Calculated properties

Crystal & Symmetry & Case & Theory & Remark & Result \\
\hline
Ru/Si-terminated CsCl-type RuSi(110) precovered with 5.1 Cl per nm², with RuCl2(CO)3 adsorbed & - & 0.97 nm² cell & rev-vdW-DF2 & the surface itself rearranges; an adsorbed state may be short-lived & net Bader charge on the adsorbate -0.70 e; work function change on adsorption 0.40 eV; highest harmonic wavenumber of the adsorbate 2062 cm-1 \\
β-trisilicon tetranitride & - & Ti–Mg defect pair (Ti_Si–Mg_Si), net spin 1 μB at charge +1 and 0 μB at charge 0 & HISS & such values missed their lab check & vertical emission energy if radiative (electron capture at charge +1) 4.99 eV; vertical photoionization energy (hole release from charge +1) 1.64 eV \\
(2×1)-reconstructed Si(100) surface with each dimer atom capped by a single H & - & band of the scissor of CH2 bonded to C and N (mixed with the antisymmetric deformation of CH3 bonded to C; 3 modes per cell) at the reacting site after the step Si-H* + Hf(NEt2)4 → Si-Hf(NEt2)3* + HNEt2, 1.2 nm² cell & r2SCAN+rVV10 & the product may have lower forms & share of the named motion in the band 49 % \\
wurtzite aluminium nitride & - & vacancy–Be defect pair (V_N–Be_Al), net spin 0 μB at charge 0 and 1 μB at charge -1 & DD-r2SCAN + one-dimensional multiphonon theory with HSE06 coupling & from an extrapolated curve; such values missed their lab check badly, and real capture can be far faster & direct multiphonon capture cross-section at 300 K (electron capture at charge 0) 9.4e-16 cm² \\
hydroxylated monoclinic HfO2(-111), with 2.3 terminal OH and 2.3 bridging OH per nm² & - & ordered monolayer of the silanetriol C4H12O3Si (O-H* + R-Si(OH)3 → O-Si(OH)2R* + H2O, R = butyl), 2.29 molecules per nm², 1 per cell & rev-vdW-DF2 & this kind of calculation missed its lab check; such changes were mostly too negative; the silanes aren't cross-linked; protons moved, so the layer isn't quite the equation's product; includes a rearrangement of the surface & change in work function on coating (the step in the vacuum level, with no band bending) -1.30 eV \\
wurtzite ZnO & P63mc & Na on Zn's site next to S on O's site, charge +3, C1 but nearly Cs symmetry & RPBE at r2SCAN's lattice & further local modes may be missing & mean distance from S to 2 O neighbours (for the defect's S) 1.640 Å \\
aqueous cleavage of the Si-H bond of Si(OH)3-H by F⁻ with NH4⁺ & - & 3 further explicit waters, etchant at 1 mol/L, its parts already together, associative path & DLPNO-CCSD(T)/CBS//B3LYP-D4 plus ωB97M-V/SMD solvation & this method missed its lab check; the change with temperature is unreliable & log10 of the Eyring rate per bond in s⁻¹ (80 °C, 1 mol/L of preassociated etchant) -0.5 \\
HfO2 on Si(001) & - & Hf atom (bonded to 7 O at 2.06 to 2.23 Å; bonded to the added O; 2.3 Å into the amorphous HfO2 from the interface) at a Si dangling bond (backed by three Si) with added O (charge -1; 0.1 Å into the amorphous HfO2 from the interface) in a stack & hybrid DFT (HSE06) & one small model of the interface & intrinsic-atomic-orbital (IAO) charge of Hf (ground state) 1.54 e \\
amorphous Al2O3 film between (110)-oriented tungsten electrodes & - & model's only W atom bonded to ten W and one Al in the electrode in a stack & PBEsol on r2SCAN geometries & atoms' shifts narrowly missed their lab check; one small model of the interface; the stack has a lower, rebuilt form & initial-state W 4f binding-energy shift (relative to the mean line inside the electrode) -0.40 eV \\
amorphous In-Zn oxide (In:Zn = 1:1) & - & O atom (of a hydroxyl; neighbours Zn at 2.06 Å (which has 5 O), Zn at 2.14 Å (6 O), In at 2.18 Å (6 O); H at 0.972 Å; 0.97 Å from the defect) at interstitial H (charge +1; as a hydroxyl; nearest metals Zn at 2.5 Å, Zn at 2.5 Å, Zn at 2.5 Å, In at 2.7 Å and In at 2.8 Å) & DFT (r2SCAN) & not checked against measurements; a learned potential made the glass; includes a lasting rearrangement of the glass; without the cell's charged background, about 0.2 eV higher per unit of positive charge; with the core hole its sign may differ & initial-state O 1s binding-energy shift (relative to its element's mean in the defect-free film) 0.88 eV; initial-state O 1s binding-energy shift (relative to the same atom without the defect) 1.22 eV \\
C-type lanthanum(III) oxide & - & W at the La position, on the 24d site with 6 O neighbours at a mean 2.45 Å & DD-RSH-CAM & a charge may not be stable; a further charge may be stable & lowest stable charge -2 e \\
hydroxylated rutile SnO2(110) with 4.7 terminal OH and 4.7 bridging OH per nm² & - & reaction O-H* + Ga(NMe2)3 → O-Ga(NMe2)2* + HNMe2 (first ligand exchange), 1.29 nm² cell & r2SCAN+rVV10 & not checked against measurements; sensitive to the slab's thickness & reaction energy (from the separated reactants to the separated products) -0.60 eV; reaction energy (from the separated reactants to the adsorbed products, before desorption) -2.38 eV; desorption energy of the gaseous product 1.78 eV \\